DFT results

1. Ga3AlSeS5 (Cm): PBEsol average electron effective mass 0.21 m₀